[ωB97M-V//ωB97X-D3(BJ)] the gas-phase dissociation CoH(chd) → CoH + chd, chd: 1,3-cyclohexadiene (remark: not checked against measurements): BDE at 0 K = 1.51 eV
[PBE0-D3(BJ)//ωB97X-D3(BJ)] gas-phase dissociation BH2(OMe) → BH(OMe) + H (remark: not checked against measurements): BDE at 0 K = 4.25 eV